Crystal; Space group; Theory; Remark; Result
ordered InP0.875As0.125; F-43m, cubic; GFN1-xTB (tight binding); -; "Hill shear modulus 23.91 GPa; VRH-averaged elastic modulus E 63.98 GPa; stiffness matrix element C11 87.07 GPa; stiffness matrix element C12 55.10 GPa; stiffness matrix element C44 31.33 GPa; isotropic Poisson ratio (VRH) 0.338"
HgSrAsI; R-3m, rhombohedral; optB88-vdW; -; "Hill shear modulus 11.17 GPa; VRH-averaged elastic modulus E 29.12 GPa; stiffness matrix element C11 54.97 GPa; stiffness matrix element C12 21.00 GPa; stiffness matrix element C13 12.89 GPa; stiffness matrix element C33 30.57 GPa"
GaSc2N3; Immm, orthorhombic; PET-OMAD-S (machine-learned potential); -; "Hill shear modulus 129.8 GPa; VRH-averaged elastic modulus E 322.2 GPa; isotropic Poisson ratio (VRH) 0.242; longitudinal sound velocity v_l (polycrystalline) 8.513 km s⁻¹; aggregate shear-wave velocity V_S 4.969 km s⁻¹; θ_D^el 746.5 K"
Na2CdGeSe4; I-4; PET-MAD-S 1.6 (machine-learned potential); -; "Hill shear modulus 8.13 GPa; VRH-averaged elastic modulus E 22.22 GPa; stiffness matrix element C11 50.64 GPa; stiffness matrix element C12 24.37 GPa; stiffness matrix element C13 25.43 GPa; stiffness matrix element C33 24.65 GPa"
NbWTiC3; Cm; PET-OMAD-S (machine-learned potential); -; "Hill shear modulus 135.6 GPa; VRH-averaged elastic modulus E 347.7 GPa; isotropic Poisson ratio (VRH) 0.282; longitudinal sound velocity v_l (polycrystalline) 6.914 km s⁻¹; aggregate shear-wave velocity V_S 3.809 km s⁻¹; θ_D^el 573.9 K"
MgHfNi2; Fm-3m; SevenNet-0 (machine-learned potential); -; "Hill shear modulus 28.07 GPa; VRH-averaged elastic modulus E 79.06 GPa; stiffness matrix element C11 166.8 GPa; stiffness matrix element C12 132.0 GPa; stiffness matrix element C44 38.63 GPa; isotropic Poisson ratio (VRH) 0.408"
NaLiMgCl4; P2/m; SevenNet-l3i5 (machine-learned potential); -; "Hill shear modulus 12.78 GPa; VRH-averaged elastic modulus E 32.01 GPa; max. Γ phonon freq. (computed cell) 322.8 cm-1; ΔE_mix vs. Cmmm Li2MgCl4 and Cmmm Na2MgCl4 -2.018 meV atom⁻¹; isotropic Poisson ratio (VRH) 0.252; longitudinal sound velocity v_l (polycrystalline) 4.318 km s⁻¹"
Ba2LiMgAu4Zn4; C2/m; PET-OMat-S (machine-learned potential); -; "Hill shear modulus 15.37 GPa; VRH-averaged elastic modulus E 41.89 GPa; isotropic Poisson ratio (VRH) 0.363; longitudinal sound velocity v_l (polycrystalline) 2.959 km s⁻¹; aggregate shear-wave velocity V_S 1.373 km s⁻¹; θ_D^el 161.9 K"
ordered TlInBr2.5Cl0.5; P1, triclinic; PBEsol; -; "Hill shear modulus 4.34 GPa; VRH-averaged elastic modulus E 12.02 GPa; max. Γ phonon freq. (computed cell) 199.4 cm-1; ΔE_mix vs. R3 TlInCl3 and R3 TlInBr3 -0.132 meV atom⁻¹; isotropic Poisson ratio (VRH) 0.384; longitudinal sound velocity v_l (polycrystalline) 2.112 km s⁻¹"
ordered AlP0.6As0.4; C2, monoclinic; GFN1-xTB (tight binding); -; "Hill shear modulus 34.67 GPa; VRH-averaged elastic modulus E 89.15 GPa; isotropic Poisson ratio (VRH) 0.286; Vickers hardness (empirical model) 5.234 GPa; longitudinal sound velocity v_l (polycrystalline) 6.285 km s⁻¹; aggregate shear-wave velocity V_S 3.441 km s⁻¹"
SnGa2MgO6; P-3m1, trigonal; rVV10; -; "Hill shear modulus 52.74 GPa; VRH-averaged elastic modulus E 132.5 GPa; stiffness matrix element C11 253.3 GPa; stiffness matrix element C12 92.06 GPa; stiffness matrix element C13 51.67 GPa"
InPS2Se2; P1; PET-MAD-S 1.6 (machine-learned potential); -; "Hill shear modulus 11.88 GPa; VRH-averaged elastic modulus E 29.90 GPa; isotropic Poisson ratio (VRH) 0.258; longitudinal sound velocity v_l (polycrystalline) 3.111 km s⁻¹; aggregate shear-wave velocity V_S 1.776 km s⁻¹; θ_D^el 195.8 K"
Zn4SSeTe2; R3m; PET-OMat-S (machine-learned potential); -; "Hill shear modulus 24.43 GPa; VRH-averaged elastic modulus E 62.99 GPa; stiffness matrix element C11 86.73 GPa; stiffness matrix element C12 32.85 GPa; stiffness matrix element C13 27.59 GPa; stiffness matrix element C33 98.63 GPa"
AgAuZr2; Pmmm, orthorhombic; PET-OMat-S (machine-learned potential); doubtful: it relaxed to a cell whose proportions differ from the given one's by over 8%; "Hill shear modulus 30.45 GPa; VRH-averaged elastic modulus E 83.44 GPa; isotropic Poisson ratio (VRH) 0.370; longitudinal sound velocity v_l (polycrystalline) 3.813 km s⁻¹; aggregate shear-wave velocity V_S 1.732 km s⁻¹; θ_D^el 214.4 K"
HfCdAs2; R-3m, rhombohedral; SevenNet-l3i5 (machine-learned potential); -; "Hill shear modulus 17.52 GPa; VRH-averaged elastic modulus E 48.43 GPa; stiffness matrix element C11 100.7 GPa; stiffness matrix element C12 44.45 GPa; stiffness matrix element C13 57.59 GPa; stiffness matrix element C33 96.27 GPa"
Ti3RePd2; P4/mmm; PET-OMat-S (machine-learned potential); -; "Hill shear modulus 46.00 GPa; VRH-averaged elastic modulus E 126.2 GPa; stiffness matrix element C11 229.6 GPa; stiffness matrix element C12 136.1 GPa; stiffness matrix element C13 146.3 GPa; stiffness matrix element C33 173.2 GPa"
GaAl3GeAs2Se; Cm, monoclinic; PBEsol; -; "Hill shear modulus 35.34 GPa; VRH-averaged elastic modulus E 89.70 GPa; max. Γ phonon freq. (computed cell) 374.9 cm-1; ΔE_mix vs. I-42m Ga4GeAs2Se and I-42m Al4GeAs2Se 0.900 meV atom⁻¹; isotropic Poisson ratio (VRH) 0.269; longitudinal sound velocity v_l (polycrystalline) 5.261 km s⁻¹"
InGa2As2Sb; Cm; MACE-MPA-0 (machine-learned potential); -; "Hill shear modulus 22.74 GPa; VRH-averaged elastic modulus E 58.93 GPa; isotropic Poisson ratio (VRH) 0.296; Vickers hardness (empirical model) 3.434 GPa; longitudinal sound velocity v_l (polycrystalline) 3.876 km s⁻¹; aggregate shear-wave velocity V_S 2.088 km s⁻¹"
ordered AlAs0.25Sb0.75; I-42m, tetragonal; PET-OMAD-S (machine-learned potential); -; "Hill shear modulus 30.65 GPa; VRH-averaged elastic modulus E 77.43 GPa; stiffness matrix element C11 83.08 GPa; stiffness matrix element C12 40.51 GPa; stiffness matrix element C13 40.54 GPa; stiffness matrix element C33 81.17 GPa"
LaNaSe2; P-3m1, trigonal; PET-OMAD-S (machine-learned potential); -; "Hill shear modulus 16.99 GPa; VRH-averaged elastic modulus E 43.32 GPa; stiffness matrix element C11 53.96 GPa; stiffness matrix element C12 25.61 GPa; stiffness matrix element C13 14.15 GPa; stiffness matrix element C33 73.03 GPa"
ordered PtSe0.75S1.25; Pm, monoclinic; rVV10; -; "Hill shear modulus 22.82 GPa; VRH-averaged elastic modulus E 59.25 GPa; max. Γ phonon freq. (computed cell) 318.2 cm-1; ΔE_mix vs. R-3m PtS2 and R-3m PtSe2 5.131 meV atom⁻¹; isotropic Poisson ratio (VRH) 0.298"
GaAg2SrGe; I4mm, tetragonal; SevenNet-0 (machine-learned potential); -; "Hill shear modulus 15.29 GPa; VRH-averaged elastic modulus E 41.88 GPa; stiffness matrix element C11 74.47 GPa; stiffness matrix element C12 30.99 GPa; stiffness matrix element C13 50.93 GPa; stiffness matrix element C33 76.98 GPa"
Au3VY2; R-3m, rhombohedral; PET-OMat-S (machine-learned potential); -; "Hill shear modulus 28.50 GPa; VRH-averaged elastic modulus E 76.84 GPa; stiffness matrix element C11 117.0 GPa; stiffness matrix element C12 66.44 GPa; stiffness matrix element C13 58.11 GPa; stiffness matrix element C33 165.6 GPa"
CaPb4Te5; I4/mmm, tetragonal; PET-OMat-S (machine-learned potential); -; "Hill shear modulus 19.19 GPa; VRH-averaged elastic modulus E 49.25 GPa; stiffness matrix element C11 61.72 GPa; stiffness matrix element C12 39.28 GPa; stiffness matrix element C13 11.54 GPa; stiffness matrix element C33 92.74 GPa"
ZnCa2O3; C2/m, monoclinic; PBEsol; -; "Hill shear modulus 53.53 GPa; VRH-averaged elastic modulus E 141.3 GPa; isotropic Poisson ratio (VRH) 0.320; longitudinal sound velocity v_l (polycrystalline) 6.779 km s⁻¹; aggregate shear-wave velocity V_S 3.486 km s⁻¹"
CdLiAs; P63mc, hexagonal; PET-MAD-S 1.6 (machine-learned potential); -; "Hill shear modulus 27.26 GPa; VRH-averaged elastic modulus E 68.49 GPa; stiffness matrix element C11 98.27 GPa; stiffness matrix element C12 36.62 GPa; stiffness matrix element C13 20.12 GPa; stiffness matrix element C33 77.94 GPa"
HfZnN2; I-42d, tetragonal; PBEsol; -; "Hill shear modulus 48.40 GPa; VRH-averaged elastic modulus E 131.6 GPa; energy difference ΔE with respect to the P3m1 phase 117.0 meV atom⁻¹; isotropic Poisson ratio (VRH) 0.359; longitudinal sound velocity v_l (polycrystalline) 5.087 km s⁻¹"
AlIn2NAs2; P3m1, trigonal; PET-OMAD-S (machine-learned potential); -; "Hill shear modulus 29.89 GPa; VRH-averaged elastic modulus E 78.81 GPa; stiffness matrix element C11 113.5 GPa; stiffness matrix element C12 50.18 GPa; stiffness matrix element C13 45.75 GPa; stiffness matrix element C33 143.0 GPa"
Zn3Ca2O5; R3m, rhombohedral; MACE-MPA-0 (machine-learned potential); -; "Hill shear modulus 19.31 GPa; VRH-averaged elastic modulus E 54.19 GPa; stiffness matrix element C11 138.9 GPa; stiffness matrix element C12 77.10 GPa; stiffness matrix element C13 62.35 GPa; stiffness matrix element C33 160.8 GPa"
GaZr4SiC2; P-6m2, hexagonal; PET-OMAD-S (machine-learned potential); -; "Hill shear modulus 84.81 GPa; VRH-averaged elastic modulus E 209.9 GPa; stiffness matrix element C11 235.5 GPa; stiffness matrix element C12 74.68 GPa; stiffness matrix element C13 87.95 GPa; stiffness matrix element C33 229.0 GPa"
ordered Al0.8Ga0.2N; R-3m, rhombohedral; PBEsol; -; "Hill shear modulus 206.6 GPa; VRH-averaged elastic modulus E 488.9 GPa; stiffness matrix element C11 588.6 GPa; stiffness matrix element C12 117.5 GPa; stiffness matrix element C13 65.67 GPa"
InRu2Y3; P4/mmm, tetragonal; SevenNet-l3i5 (machine-learned potential); -; "Hill shear modulus 18.47 GPa; VRH-averaged elastic modulus E 51.36 GPa; stiffness matrix element C11 136.0 GPa; stiffness matrix element C12 70.50 GPa; stiffness matrix element C13 63.35 GPa; stiffness matrix element C33 76.84 GPa"